Computed values

Sc3In2Ga2N7 [R3m] was studied in PBEsol, where its electron effective mass equals 0.48 m_e.
Within LDA, Ba2AgAuIn [Imm2] (remark: doubtful: it includes the strain energy of another functional's geometry) is found to have an energy per atom referenced to the Pmmm atomic arrangement of -4.084 meV/atom.
Within BEEF-vdW, Co3Ru [P-6m2] is found to have an enthalpy of formation of 0.12 eV atom⁻¹.
Pd2Ni3GeSi3 [Amm2] (applied [010]–[100] shear of +3.6%) was studied in TASK, where its density of states N(E) averaged over approximately EF ± 0.2 eV equals 0.311 states/eV per atom.
BaPb3 [R-3m] (uniaxially strained by +1.5% along [0001]) was studied in r2SCAN, where its volume equals 34.6 Å³ per atom.
Bi3AsS2Te4 [R3m] (lattice parameters set to Bi3SbS2Te4 values) was studied in r2SCAN+D3(BJ), where its electron effective mass equals 0.22 m_e.
La2NiGa4Ge2 [I4/mmm] was studied in r2SCAN, where its volume equals 20.5 Å³ per atom.
Zn2CrO4 [C2/c] was studied in r2SCAN, where its harmonic mean of the directional hole effective masses equals 2.191 m_e and its largest local spin magnetic moment μ_spin equals 1.867 Bohr magnetons.